Simulation summary

[PBEsol+DMFT] Hf4TiAl3 (Fmmm): largest long-lived d-shell local moment in the paramagnetic state = 0.473 μB, instantaneous d-shell moment (maximum over sites) = 1.670 μB, effective mass enhancement = 1.159